First-principles data

formula; space group; theory; result
AuK5O2I2; Pbam; r2SCAN+rVV10; "average on-site IFC (K) 37 N/m; average on-site IFC (Au) 200 N/m; average on-site IFC (O) 124 N/m; average on-site IFC (I) 36 N/m"
scandium sulfide (Sc3S2); R-3m; r2SCAN; "average on-site IFC (Sc) 102 N/m; average on-site IFC (S) 158 N/m"